First-principles data

r²SCAN run on Tb(SO4)(OH) in P21/c (remark: 4f levels left out) finished: theoretical direct band gap deformation potential ∂E_g,dir/∂ln V = -3.65 eV, B = 68.0 GPa
r²SCAN+SOC run on AlCrHf in Imma, no. 74 finished: MAE density = 0.98 MJ/m³, magnetocrystalline energy = 0.31 meV per magnetic atom
r²SCAN run on RbCoHfS3 in P21/m finished: net spin moment = 0.0 μB/atom
r²SCAN run on Ga₃ZnAu₄La₂ in P4̄m2, no. 115 finished: EFG tensor eigenvalue V_zz for La = 4.65 ×10²¹ V/m², La quadrupolar asymmetry parameter η_Q = 0.03, magnitude of the La quadrupole coupling constant = 23.2 MHz, La NQR frequency ν_NQR (highest line) = 4.96 MHz, EFG tensor eigenvalue V_zz for Zn = -0.29 ×10²¹ V/m², Zn quadrupolar asymmetry parameter η_Q = 0.00